Computed values

compound & symmetry & system & functional & remark & result & expt. \\
\hline
rock salt tantalum monocarbide & Fm-3m, cubic & [111] axis strained uniaxially by +3% & hybrid DFT (HSE06) & doubtful & strain energy 15.51 meV per atom & - \\
tetragonal Ag8Ge & I4/mmm, tetragonal & - & vdW-DF-cx & - & average DOS within approximately ±0.4 eV of the Fermi level 0.269 states/eV per atom & - \\
monoclinic Y2Ag2Se3S & Cm, monoclinic & - & DFT (r2SCAN) & - & cell volume per atom 25.4 A^3/atom & - \\
orthorhombic Sr2BeP2 & Cmc21, orthorhombic & - & DFT-PBEsol & without LO-TO splitting & highest-frequency Γ mode without LO–TO splitting 565 cm⁻¹ & - \\
tetragonal Ru4NiPd3Si4 & I-42m, tetragonal & - & PET-OMat-S (machine-learned potential) & doubtful: the cell is unstable against strain in DFT & C44 38.67 GPa; Poisson's ratio (Hill) 0.406; polycrystalline longitudinal sound velocity 5.127 km/s; transverse elastic wave velocity in the polycrystal 2.035 km/s; θD from elastic constants 285.3 K & - \\
monoclinic TiSn2Se6 & C2/m, monoclinic & [010] axis strained uniaxially by -2.4% & rVV10 & without LO-TO splitting & highest-frequency Γ mode without LO–TO splitting 241 cm⁻¹ & - \\
cubic HgNi & Pm-3m, cubic & under biaxial strain of -1.5% in the (001) plane & hybrid DFT (HSE06) & - & lowest optical-branch frequency at the BZ center (negative for an imaginary mode) 174.9 cm⁻¹ & - \\
rhombohedral Al2B3P4As & R3m, rhombohedral & - & hybrid DFT (HSE06) & - & calculated direct band gap 2.214 eV; mh* (harmonic average over directions) 0.392 m_e & - \\
rhombohedral Ca2SbBr & R-3m, rhombohedral & - & DFT (r2SCAN) & without LO-TO splitting & highest-frequency Γ mode without LO–TO splitting 210 cm⁻¹ & - \\
Pd3In & Pm-3m & -1.6% uniaxial strain along [110] & WC & - & average DOS within approximately ±0.2 eV of the Fermi level 0.796 states/eV per atom; Fermi-surface average of vF 3.588 10⁵ m/s; strain energy 1.561 meV per atom; axial stress under uniaxial loading (tensile positive) -2.095 GPa & - \\
rhombohedral Ti2Ru3Sb2 & R3m, rhombohedral & - & PET-MAD-S 1.6 (machine-learned potential) & - & Hill shear modulus 82.33 GPa; polycrystalline Young's modulus (Hill) 212.9 GPa; C11 291.2 GPa; C12 116.5 GPa; C13 113.9 GPa; C33 269.9 GPa & - \\
cubic aluminum antimonide (AlSb) & F-43m, cubic & P = 2 GPa & MS-PBEl & - & calculated direct band gap 2.177 eV & AlSb (F-43m) at ambient pressure: smallest direct gap = 2.2 eV \\
tetragonal KAuC2 & P4/mmm, tetragonal & - & optPBE-vdW & - & calculated direct band gap 2.081 eV & - \\
monoclinic Ga2BiSbS4 & P2, monoclinic & - & BEEF-vdW & doubtful: the cell and its end members may not have kept one structure & mixing energy relative to GaBiS2 and GaSbS2 in the P2/c structure -1.056 meV per atom & - \\
monoclinic ordered Sn0.25Ge0.75O2 & C2/m, monoclinic & - & DFT-PBEsol & - & lowest optical-branch frequency at the BZ center (negative for an imaginary mode) 133.8 cm⁻¹; lattice thermal conductivity (κxx + κyy + κzz)/3 at 300 K 21.84 W/m·K; isotopically pure lattice thermal conductivity κ_pure at 300 K, averaged over x, y and z 22.64 W/m·K & - \\
triclinic CdPbGePAs & P1, triclinic & - & vdW-DF2 & - & cell volume per atom 29.1 A^3/atom & - \\